Simulation summary

[r2SCAN] Ca₂BN₂F(100) surface (Pnma), top layer Ca, then F: surface relaxation Δz of the outer Ca atoms (relative to the slab center, outward positive) = -0.24 Å
[r2SCAN] TaGa₃(112) surface (I4/mmm), top layer TaGa₃, then TaGa₃: surface relaxation Δz of the outer Ta atoms (relative to the slab center, outward positive) = -0.12 Å
[r2SCAN+rVV10] Sn₅S₆(101̄) surface (C2/m), top layer Sn₅S₆, then Sn₅S₆: surface relaxation Δz of the outer Sn atoms (relative to the slab center, outward positive) = -0.05 Å
[r2SCAN] La₂Au(001) surface (Pnma), top layer La, then LaAu: surface relaxation Δz of the outer La atoms (relative to the slab center, outward positive) = -0.08 Å
[r2SCAN] Dy2Ni3B6 (Cmmm), (110) surface, ending in 2 B over Dy: surface relaxation Δz of the outer B atoms (relative to the slab center, outward positive) = -0.16 Å
[r2SCAN] L21 Rh₂MnAl(111) surface, top layer a half-occupied layer of Mn, then Rh: surface relaxation Δz of the outer Mn atoms (relative to the slab center, outward positive) = -0.05 Å
[r2SCAN] Y₂AuIn(100) surface (P4/mmm), top layer a half-occupied layer of Y, then AuIn: surface relaxation Δz of the outer Y atoms (relative to the slab center, outward positive) = -0.22 Å
[r2SCAN] Y₅Zr₃Ni₁₆As₁₂(101̄0) surface (P6̄2m), top layer Ni, then As: surface relaxation Δz of the outer Ni atoms (relative to the slab center, outward positive) = -0.56 Å
[r2SCAN] FeTi₂(PO₄)₃(101̄4) surface (R3̄c), top layer O, then TiO: surface relaxation Δz of the outer O atoms (relative to the slab center, outward positive) = -0.14 Å
[r2SCAN+rVV10] wurtzite zinc telluride(101̄0) surface (P6₃mc), top layer ZnTe, then ZnTe: surface relaxation Δz of the outer Zn atoms (relative to the slab center, outward positive) = -0.63 Å, surface relaxation Δz of the outer Te atoms (relative to the slab center, outward positive) = 0.21 Å
[r2SCAN] Ca4Ni2Zn3 (C2/m), (001) surface, ending in Ca over Zn: surface relaxation Δz of the outer Ca atoms (relative to the slab center, outward positive) = 0.01 Å
[r2SCAN+rVV10] CaMg₂Bi₂(101̄1) surface (P3̄m1), top layer Mg, then Bi: surface relaxation Δz of the outer Mg atoms (relative to the slab center, outward positive) = -0.36 Å